Calculated properties

r²SCAN ΔSCF on r²SCAN+rVV10 geometries gives an N atom (bonded to 3 C, and to Ir of the surface) of intact adsorbed NMe3 on clean (111) surface of iridium (areal coverage of 0.98 per square nanometer) (remark: not checked against measurements) a core-level N 1s binding-energy shift (relative to N bonded to 3 C in gaseous NMe3, after adding the adsorbate-free surface's work function) of 0.82 eV, an initial-state part of the N 1s shift (relative to N bonded to 3 C in gaseous NMe3, after adding the adsorbate-free surface's work function) of 3.77 eV and a final-state (screening) part of the N 1s shift (relative to N bonded to 3 C in gaseous NMe3, after adding the adsorbate-free surface's work function) of -2.95 eV.